Computed values

crystal  space group  case  functional  remark  result  experiment
tetragonal BaCuZrO4  I4mm, No. 107  at 8 GPa  DFT (PBE)  doubtful  D(E) averaged from about 0.2 eV below to about 0.2 eV above EF 0.109 states/eV per atom  -
tetragonal MnNi2  I4/mmm, No. 139  -  WC  -  magnetization M 1.4 μB/atom  -
cubic perovskite KMgF3  -  +0.5% biaxial strain in the (110) plane  DFT (PBE)  -  static relative permittivity 7  unstrained KMgF3 (Pm-3m): static permittivity 5.98
monoclinic Cu6SbAsS8  Pm, No. 6  +2.4% biaxial strain in the (100) plane, other dimensions held  DFT (PBE)  doubtful  strain energy 10.23 meV per atom  -
LiNbO3-type InFeO3  R3c  -  LAK  not the ground state; doubtful: it includes the strain energy of another functional's geometry  ΔEf -1.9 eV/atom  -
trigonal GaBP2  P3m1, No. 156  +1.6% biaxial strain in the (0001) plane  PBE+D3(BJ)  -  electron band mass 0.33 m_0  -
anti-Ruddlesden-Popper Ba4Sb2O  -  +3% uniaxial strain along [110], other dimensions held  DFT (PBE)  -  strain energy 6.242 meV per atom; applied uniaxial stress (σ > 0 for tension) 1.829 GPa  -
monoclinic ordered Ge1.5Si1.5N4  C2, No. 5  +3% shear strain between [010] and [001]  DFT (PBE)  -  electron band mass 0.41 m_0  -
trigonal Hg8SSe4Te3  P3m1, No. 156  -  PET-OMat-S (machine-learned potential)  -  ΔEf -0.2 eV/atom  -
tetragonal Mg2PdZn  P4/mmm, No. 123  +1% uniaxial strain along [001]  revPBE  without LO-TO splitting  highest Γ-point phonon frequency 264 cm⁻¹  -
rhombohedral TiNb5N6  R32, No. 155  -  PET-MAD-S 1.6 (machine-learned potential)  -  arithmetic mean of the Voigt and Reuss shear moduli 189.2 GPa; VRH Young's modulus 448.3 GPa; C11 489.5 GPa; C12 152.0 GPa; C13 64.82 GPa; C33 588.7 GPa  -
GaTe  -  two-dimensional (2D) nanosheet  MS2  -  ionization potential (IP) 5.5 eV  -